First-principles data

| Crystal | Space group | System | Method | Remark | Result |
|---|---|---|---|---|---|
| Sr3PbSb2O | I4mm | - | PBEsol | - | hole effective mass (harmonic mean over directions) 0.204 m_e; mixing energy relative to Sr4Sb2O and Pb4Sb2O in the I4mm structure -64.09 meV/atom |
| YCo4Ni8 | C2/m | - | HSE06 | - | near-Fermi-level density of states (DOS, window half-width ≈ 0.4 eV) 0.249 states/eV per atom; spin polarization P close to the Fermi level -9.65 %; largest atomic spin magnetic moment 2.165 μ_B |
| NiCu4Al2(010) | Cm | 5.4 Å slab | r2SCAN | - | E_vac − EF 4.4 eV |
| half-Heusler NaCdAs | - | - | PET-MAD-S 1.6 (machine-learned potential) | - | bulk modulus K 44 GPa |
| TaIrSi | Pnma | Nb incorporated on the Ta sublattice, 1 of 8 replaced | optPBE-vdW | - | near-Fermi-level density of states (DOS, window half-width ≈ 0.4 eV) 0.327 states/eV per atom |
| Ti6Rh7Al16 | Fm-3m | Ge incorporated on the Al sublattice (9-fold site), 1 of 16 replaced | HSE06 | - | energy of substitution -0.2 eV |
| thortveitite-type cobalt(II) pyroarsenate | - | - | BLYP | - | net magnetization 0.5 μ_B/atom |
| B2 VRu | - | Mn incorporated on the vanadium sublattice, 1 of 16 replaced | r2SCAN+rVV10 | doubtful: the cells may be in different spin or electronic states, so their differences needn't come from the stated change | energy of substitution -1.2 eV |
| LaCoPdSb2 | Cmme | Ni substituting for Co, 1 in 6 | HSE06 | - | energy of substitution -0.9 eV |
| In2AsSb | Pm | Sn incorporated on the Sb sublattice (site 3 of 3), 1 of 6 replaced | SevenNet-0 (machine-learned potential) | - | energy of substitution 0.4 eV |
| YPSe4 | P-1 | sheet, 2 layers | LDA | doubtful | hole effective mass (harmonic mean over directions) 1.913 m_e |
| Ti5TaIr2 | P-4m2 | Ni incorporated on the Ir sublattice, 1 of 8 replaced | PBEsol+DMFT | - | largest persistent d-electron local moment in the paramagnet 0.206 μ_B; maximum instantaneous local moment of a d shell 1.633 μ_B |